Computed values

r2SCAN-D4//ωB97X-D3(BJ) run on gas-phase dissociation Nb(iPr)Cl4 → Nb(iPr)Cl3 + Cl (remark: not checked against measurements) finished: bond dissociation energy (BDE) at 0 K = 3.35 eV
ωB97M-V//ωB97X-D3(BJ) run on gas-phase dissociation Zr(vinyl)(NMe2)3 → Zr(vinyl)(NMe2)2 + NMe2 (remark: not checked against measurements) finished: bond dissociation energy (BDE) at 0 K = 3.78 eV
CCSD(T)//ωB97X-D3(BJ) run on gas-phase dissociation YCl3(OMe2) → YCl2(OMe2) + Cl (remark: not checked against measurements) finished: bond dissociation energy (BDE) at 0 K = 5.65 eV
B2GP-PLYP-D3(BJ)//ωB97X-D3(BJ) run on the gas-phase dissociation MgCpCl → MgCl + Cp (remark: not checked against measurements) finished: bond dissociation energy (BDE) at 0 K = 3.59 eV
CCSD(T)//ωB97X-D3(BJ) run on vapor-phase TiCl₃(O₂CH) splitting into neutral TiCl₃ and O₂CH fragments (remark: not checked against measurements; some of this molecule's thresholds have a large triples correction) finished: bond dissociation energy (BDE) at 0 K = 4.32 eV
r2SCAN-D4//ωB97X-D3(BJ) run on gas-phase dissociation AlCl2(iPr-amd) → AlCl(iPr-amd) + Cl, iPr-amd: N,N'-diisopropylacetamidinato (remark: not checked against measurements) finished: bond dissociation energy (BDE) at 0 K = 5.29 eV
CCSD(T)//ωB97X-D3(BJ) run on gas-phase dissociation SbH2(NHtBu) → SbH(NHtBu) + H (remark: not checked against measurements) finished: bond dissociation energy (BDE) at 0 K = 2.67 eV
B2GP-PLYP-D3(BJ)//ωB97X-D3(BJ) run on gas-phase dissociation Co(acac)(C2H4) → Co(acac) + C2H4, acac: acetylacetonato (remark: not checked against measurements; spin-contaminated; an electronic state is unsure) finished: bond dissociation energy (BDE) at 0 K = 1.77 eV
CCSD(T)//ωB97X-D3(BJ) run on gas-phase dissociation SiF(OMe)3 → SiF(OMe)2 + OCH3 (remark: not checked against measurements) finished: bond dissociation energy (BDE) at 0 K = 5.43 eV
PBE0-D3(BJ)//ωB97X-D3(BJ) run on gas-phase dissociation GaCl2(hmds) → GaCl(hmds) + Cl, hmds: bis(trimethylsilyl)amido (remark: not checked against measurements) finished: bond dissociation energy (BDE) at 0 K = 4.27 eV
CCSD(T)//ωB97X-D3(BJ) run on gas-phase dissociation LaH(NMe2)2 → LaH(NMe2) + NMe2 (remark: not checked against measurements) finished: bond dissociation energy (BDE) at 0 K = 3.62 eV
PBE0-D3(BJ)//ωB97X-D3(BJ) run on gas-phase dissociation Sc(tBu)Cl2 → Sc(tBu)Cl + Cl (remark: not checked against measurements) finished: bond dissociation energy (BDE) at 0 K = 5.30 eV
CCSD(T)//ωB97X-D3(BJ) run on gas-phase dissociation Si(OH)(OEt)2 → Si(OH)(OEt) + OEt (remark: not checked against measurements; a structure keeps a stray imaginary mode) finished: bond dissociation energy (BDE) at 0 K = 2.84 eV
CCSD(T)//ωB97X-D3(BJ) run on gas-phase dissociation As(NMe2)3 → As(NMe2)2 + NMe2 (remark: not checked against measurements) finished: bond dissociation energy (BDE) at 0 K = 2.54 eV
CCSD(T)//ωB97X-D3(BJ) run on MoCl₄(SH) + Cl channel of gas-phase MoCl₅(SH) dissociation (remark: not checked against measurements; some of this molecule's thresholds have a large triples correction) finished: bond dissociation energy (BDE) at 0 K = 1.14 eV
CCSD(T)//ωB97X-D3(BJ) run on gas-phase dissociation BMe(NMe2)2 → B(NMe2)2 + CH3 (remark: not checked against measurements) finished: bond dissociation energy (BDE) at 0 K = 4.27 eV
ωB97M-V//ωB97X-D3(BJ) run on vapor-phase SeH(NiPr₂) splitting into neutral SeH and NiPr₂ fragments (remark: not checked against measurements) finished: bond dissociation energy (BDE) at 0 K = 1.90 eV
r2SCAN-D4//ωB97X-D3(BJ) run on the gas-phase dissociation Mg(OH)(acac) → Mg(OH) + acac, acac: acetylacetonato (remark: not checked against measurements) finished: bond dissociation energy (BDE) at 0 K = 5.04 eV
CCSD(T)//ωB97X-D3(BJ) run on gas-phase dissociation AsCl2(NEt2) → AsCl(NEt2) + Cl (remark: not checked against measurements) finished: bond dissociation energy (BDE) at 0 K = 3.30 eV